formula; symmetry; system; theory; shortest Sc–Se separation, defect charge 0 [Å]; scandium displacement from the lattice site in the 0 charge state [Å]
monoclinic As2Se3; C2/m; scandium incorporated on the arsenic sublattice (Sc_As), Wyckoff letter i, multiplicity 4, bonded to 6 Se, mean bond length 2.68 Å; r²SCAN+rVV10; 2.68; 0.13